We ran RPBE//rev-vdW-DF2 on the surface reaction Ru(C₂H₅)* + O* ⟶ Ru(CH₃CH)* + OH* on the Ru(10-15) slab (remark: this method puts whole depositions too far uphill) and found that its reaction energy (each species adsorbed separately) is 0.00 eV.